bare Mo(110), reaction Mo(NMe2)4 → Mo(NMe2)3* + NMe2* (Mo(NMe2)4 = tetrakis(dimethylamido)molybdenum) at a full inhibitor layer of acetylacetone (enol) (bound by Hacac → C5H7O2* + ½ H2; 3.3 per nm²), 1.54 nm² cell, gas at 10 Pa by transition-state theory on optB88-vdW//r2SCAN+rVV10 (remark: not checked against measurements; from a constrained structure, not a true saddle; the inhibitors move aside, over an unknown barrier; with estimated vibrations) -> log10 of the rate constant of the reaction from the adsorbed state in s⁻¹ (250 °C) -39.2
amorphous indium gallium oxide with an atomic In:Ga ratio of 1:2, O atom (bonded to 1 In and 2 Ga; 3.11 Å from the defect) at an O vacancy holding one H (charge -1; as H on metal; the missing O was bonded to 1 In and 3 Ga; nearest metals In at 2.0 Å, Ga at 2.1 Å, Ga at 2.2 Å, Ga at 2.4 Å and Ga at 3.2 Å) by DFT (r2SCAN) (remark: such values missed their lab check; a learned potential made the glass; metals trap two of the electrons, and in HSE06 such forms are almost never as stable as charge +1) -> quadrupole coupling C_Q of ¹⁷O 4.57 MHz, field-gradient asymmetry η 0.31
SiH2Cl2 adsorbed on hydroxylated hexagonal La2O3(0001), with 10.0 OH per nm², coverage 0.83 per nm², reacted: split into SiH2 (on O) and 2 × Cl (on La), 2 Si-Cl bonds opened by ωB97M-V//r2SCAN+rVV10 (remark: not checked against measurements; one of several forms of this termination; the surface is metastable, as it has a lower form; other products may be lower) -> reactive adsorption energy from the gas (negative if exothermic) -3.28 eV
fluorinated m-HfO2(-111) with 18.3 F/nm², reaction Hf* + F* + CH4(g) → Hf(CH3)* + HF(g) at a top Hf atom (originally bonded to already come out onto the surface, 6.3 Å from its site, and has 6 F), in a rebuilt form of the surface, 1.31 nm² cell by RPBE//r2SCAN+rVV10 (remark: not checked against measurements; the surface has many rebuilt forms, and lower ones may exist; the surface is metastable, as it has a lower form) -> reaction energy of the ligand's uptake 2.32 eV
the reaction RuO3* → RuO2* + O* on Ru(0001) precovered with 3.9 C per nm², 1.02 nm² cell by r2SCAN+rVV10//rev-vdW-DF2 (remark: the same calculation in rev-vdW-DF2 missed its lab check on clean surfaces' barriers; the layer rearranges into a higher form than its reference, and a lower one may exist; an adsorbed state may be short-lived; the search may have missed a lower arrangement of the layer) -> activation barrier from the adsorbed reactant 0.25 eV
decomposition of adsorbed BHOC(CF3)(CHC(CF3)(O)) to adsorbed hfac and BH on Ir(211), hfac: hexafluoroacetylacetonate by rev-vdW-DF2 (remark: this method missed its lab check) -> activation barrier from the adsorbed reactant 0.91 eV
α-quartz SiO2, C_Si–V_O complex, charge -1, spin 1/2, about C1 symmetry, nucleus: O with 1 C at 1.38 Å and 1 Si at 1.64 Å, 1.38 Å from the atom with the most spin by PBEsol on HSE06 geometries -> isotropic ¹⁷O hyperfine coupling a -22.2 MHz, axial ¹⁷O hyperfine coupling b (A∥ = a + 2b) -13.2 MHz, quadrupole coupling eQVzz/h of ¹⁷O -9.20 MHz, net spin on the atom (in its Voronoi cell) 0.082 electrons
the gas-phase dissociation Zr(NEtMe)⁻ → Zr⁻ + NEtMe by ωB97M-V//ωB97X-D3(BJ) (remark: not checked against measurements; an atom's spin-orbit lowering may be too small) -> dissociation energy at 0 K 3.53 eV
amorphous Al2O3 with 7.2 OH per nm², reaction O-H* + SiMe3(OMe) → O-SiMe3* + MeOH (SiMe3(OMe) = methoxytrimethylsilane), 1.11 nm² cell by ωB97M-V//r2SCAN+rVV10 (remark: not checked against measurements; one patch of a glass that a learned potential made; the slab has a lower form) -> reaction energy (from the separated reactants to the adsorbed products) -0.79 eV, reaction energy (from the separated reactants to the separated products) 0.06 eV, reaction energy (from the separated reactants to the separated products, with the surface annealed) -0.07 eV, desorption energy of the gaseous product 0.85 eV
adsorbed SiN(CH3)2 on Si–Ti-terminated C54-TiSi2(131) (lattice constants ordered a < b < c) by rev-vdW-DF2 -> net Bader charge on the adsorbate -0.28 e, work function change on adsorption (one adsorbate per 1.11 nm²) -0.40 eV, highest harmonic wavenumber of the adsorbate 3014 cm-1
SiO2 on Si(001), added P atom (bonded to 3 O at 1.61 to 1.65 Å; 3.1 Å into the amorphous SiO2 from the interface) at a Si dangling bond (backed by three O) with P in place of the Si (charge 0; 3.1 Å into the amorphous SiO2 from the interface) in a stack by HSE06 ΔSCF (remark: atoms' shifts narrowly missed their lab check; one small model of the interface) -> core-level P 2p3/2 binding energy (from the valence band maximum of Si, calibrated to one measured line) 132.91 eV
amorphous In-Ga-Zn oxide (In:Ga:Zn = 4:2:3), O atom (bonded to 2 In and 1 Ga; 3.14 Å from the defect) at an O vacancy holding one H (charge -1; as H on metal; the missing O was bonded to 1 In, 1 Ga and 2 Zn; nearest metals Zn at 1.6 Å, In at 2.0 Å, In at 2.2 Å, Zn at 2.3 Å and Ga at 3.0 Å) by DFT (r2SCAN) (remark: not checked against measurements; a learned potential made the glass; it may ionize in a larger cell; metals trap two of the electrons, and in HSE06 such forms are almost never as stable as charge +1; without the cell's charged background, about 0.2 eV higher per unit of positive charge; with the core hole its sign may differ) -> initial-state O 1s binding-energy shift (relative to its element's mean in the defect-free film) -0.27 eV, initial-state O 1s binding-energy shift (relative to the same atom without the defect) 0.10 eV
cubic BAs in F-43m, No. 216, Si_B, charge +1, no free-carrier scattering, 1e20 defects/cm³, 300 K, relaxation-time approximation by HSE06 (partly with r2SCAN force constants) + T-matrix and Boltzmann transport (remark: the same calculation in r2SCAN missed its lab check on dopants that give free carriers) -> phonon frequency (below which 50% of the heat is carried) 4.5 THz, phonon mean free path (below which 50% of the heat is carried) 370 nm
amorphous mixed oxide of indium, gallium and zinc in the atomic proportions 2:3:1, Ga atom (bonded to 4 O; 3.99 Å from the defect) at an O vacancy (charge +2; the missing O was bonded to 2 In, 1 Ga and 1 Zn; nearest metals Ga at 1.7 Å, Zn at 2.1 Å, In at 2.4 Å, In at 2.5 Å and In at 3.5 Å) by DFT (r2SCAN) (remark: such values missed their lab check; a learned potential made the glass; includes a lasting rearrangement of the glass) -> quadrupole coupling C_Q of ⁷¹Ga 17.8 MHz, field-gradient asymmetry η 0.18
reaction ScBr* → Sc* + Br* on Al/Sc-terminated Al3Sc(111) precovered with 13.8 Al per nm², 1.16 nm² cell by rev-vdW-DF2 (remark: this method puts whole depositions too far uphill) -> reaction energy (each species adsorbed separately) 1.13 eV
missing O atom with H added, near the boundary of amorphous Al2O3 on amorphous InGaZnO4, 6.6 Å into the amorphous InGaZnO4 from interface 2 by DFT (r2SCAN) (remark: one site in one model; a lower structure may be missing; the passivant doesn't stay bonded at the defect; includes a wider rearrangement of the stack; not checked against measurements) -> binding energy (positive if bound) relative to interstitial H 4.7 Å into the amorphous InGaZnO4 (Fermi level at the VBM of amorphous InGaZnO4) -0.34 eV, binding energy (positive if bound) relative to interstitial H 4.7 Å into the amorphous InGaZnO4 (Fermi level at mid-gap of amorphous InGaZnO4) -0.34 eV, binding energy (positive if bound) relative to interstitial H 4.7 Å into the amorphous InGaZnO4 (Fermi level at the CBM of amorphous InGaZnO4) -0.34 eV
Ru atom dissolved interstitially in amorphous HfO2, mean over cells' lowest sites by r2SCAN+rVV10 on r2SCAN geometries (remark: not checked against measurements; a learned potential made the glass) -> transition level above valence band (+4/+3) 1.12 eV, transition level above valence band (+3/+2) 1.56 eV, transition level above valence band (+2/+1) 2.39 eV, transition level above valence band (+1/0) 2.42 eV, transition level above valence band (0/-1) 3.66 eV
MgNi2Sn in Fm-3m, No. 225, averaged over orientations, single crystal with fully diffuse surfaces by RPBE + a Boltzmann size-effect model (remark: not checked against measurements; its bulk resistivity comes from a calculation that missed its lab check) -> square-wire resistivity at 295 K (5 nm wide) 27.8 μΩ cm, square-wire resistivity at 295 K (10 nm wide) 19.0 μΩ cm, square-wire resistivity at 295 K (20 nm wide) 14.4 μΩ cm, square-wire resistivity at 295 K (50 nm wide) 11.5 μΩ cm
amorphous mixed oxide of indium, gallium and zinc in the atomic proportions 10:1:1, O atom (neighbours Ga at 1.85 Å (which has 4 O), In at 2.04 Å (5 O), In at 2.22 Å (5 O); 2.87 Å from the defect) at an O vacancy (charge +2; the missing O was bonded to 3 In; nearest metals In at 2.3 Å, In at 2.5 Å, In at 3.0 Å, In at 3.2 Å and In at 3.5 Å) by LAK ΔSCF on r2SCAN geometries (remark: not checked against measurements; a learned potential made the glass; without the cell's charged background, about 0.2 eV higher per unit of positive charge) -> core-level O 1s binding-energy shift (relative to its element's mean in the defect-free film) 0.67 eV
gas-phase reaction NiI2 → NiI + I by a collision-limit estimate on PBE0-D3(BJ) (remark: not checked against measurements; spin-orbit coupling is treated only roughly) -> log10 of an upper bound on the high-pressure rate constant in s⁻¹ (200 °C) -10.3, log10 of an upper bound on the high-pressure rate constant in s⁻¹ (300 °C) -5.6, log10 of an upper bound on the high-pressure rate constant in s⁻¹ (400 °C) -2.3
gas-phase dissociation TiEtCl2⁻ (rearranged) → TiEtCl⁻ (rearranged) + Cl by ωB97M-V//ωB97X-D3(BJ) (remark: not checked against measurements; a ground state's spin is unsure) -> dissociation energy at 0 K 5.62 eV
a single Co adatom on bare tetragonal W2N(001), of the β-Mo2N type by RPBE (remark: the same calculation in r2SCAN+rVV10 missed its lab check on barriers; the adatom is metastable, as it's lower once it enters or rearranges the surface; the surface is metastable, as it has a lower form) -> hopping diffusion barrier in the easiest direction 0.936 eV
splitting of a free C2F5Br molecule into neutral CF3CFBr and F fragments, parent molecule: bromopentafluoroethane by B2GP-PLYP-D3(BJ)//ωB97X-D3(BJ) (remark: not checked against measurements) -> bond dissociation energy at 0 K 4.83 eV
HfZrO4 in Pc, No. 7, V_Zr, polar orthorhombic phase, Hf and Zr in alternate (001) planes, charge -3, spin 1/2, about C1 symmetry, nucleus: Zr with 7 O at 2.03 to 2.28 Å, 3.2 Å from the atom with the most spin by hybrid DFT (HSE06) (remark: this charge is never the stable one; the isotropic part lacks core polarization) -> axial ⁹¹Zr hyperfine coupling b (A∥ = a + 2b) -0.15 MHz
short-circuited Cu(111)/Pca2_1-Hf0.5Zr0.5O2(001)/Cu(111) heterostructure, 8 cation planes thick, ordered alloy, fcc Cu strained to fit the film, abrupt single-domain model, polarization counted from cubic fluorite by LDA on r2SCAN+rVV10 geometries (remark: the same calculation in HSE06 missed its lab check) -> electron barrier (interface that the polarization points away from) 1.71 eV, electron barrier (interface that the polarization points toward) 2.11 eV, hole barrier (interface that the polarization points away from) 2.29 eV, hole barrier (interface that the polarization points toward) 1.89 eV
the aqueous cleavage of the Nb-N bond of NbO(OH)2-NHNbO(OH)2 (a cluster model of the oxidised surface of a nitride of Nb) by HF, 3 further explicit waters, etchant at 1 mol/L, a path on which the metal first binds the new group by ωB97M-V/C-PCM//B3LYP-D4 (remark: this method missed its lab check; in ωB97M-V/SMD it lies below a neighboring minimum, so is no barrier from that side; the vibrations don't confirm a saddle; includes the metal's uptake of water; the metal may hold too few waters; forms with a further bridge, which can be much lower, were left out) -> Gibbs energy of the first transition state relative to the separated reactants (Nb-F forms and H transfer, 25 °C) -46.1 kJ/mol
amorphous TiO2 with 4.1 OH/nm², reaction O-H* + HfCp2Me2 → O-Hf(C5H5)2Me* + CH4 (HfCp2Me2 = bis(cyclopentadienyl)dimethylhafnium), 1.46 nm² cell, gas at 10 Pa by transition-state theory on r2SCAN+rVV10 (remark: not checked against measurements; one patch of a glass that a learned potential made) -> Arrhenius activation energy of desorption of the gaseous product (250 °C) 0.16 eV, log10 of the prefactor of desorption of the gaseous product in s⁻¹ (250 °C) 13.0, log10 of the rate constant of desorption of the gaseous product in s⁻¹ (250 °C) 11.4
Cu in Fm-3m, No. 225, substitutional-interstitial Si-N pair (Si on the Cu site), 108-site supercell, 3.30 Å apart, sharing 3 host neighbours, N beside 6 Cu by RPBE on rescaled r2SCAN geometries (remark: not checked against measurements) -> binding energy (positive if they attract) -0.084 eV
coincidence interface of Ru(0001) with Si-terminated 3C-SiC(111), matched at 4:3 surface cells, rotated by 30°, SiC strained by 1.4% and 1.4% by DFT-PBEsol (remark: the same calculation in r2SCAN missed its lab check; an idealized interface; its electronic or magnetic state is unsure) -> work of adhesion 4.55 J/m²
ScNi2In in Fm-3m by LAK (remark: not checked against measurements) -> Fermi surface area summed over both spins 33.0 Å⁻², mean Fermi velocity 5.25 ×10⁵ m/s, density of states at the Fermi level 0.597 states/(eV atom)
HfCl4 on the pristine bixbyite In2O3 (111) surface, coverage 0.56 per nm², intact by r2SCAN+rVV10 (remark: partly dissociated, with a bond stretched by over 18%; at best metastable, as a reacted form is lower in r2SCAN+rVV10) -> shortest bond from adsorbate Cl to surface In 2.66 Å, shortest bond from adsorbate Hf to surface O 1.96 Å, largest change in Hf-Cl bond length on adsorption 0.582 Å
the reaction SiH3Cl* → SiH2Cl* + H* on Si-terminated IrSi(011) (axes b < a < c) by optB88-vdW//rev-vdW-DF2 (remark: not checked against measurements) -> reaction energy (each species adsorbed separately) -1.39 eV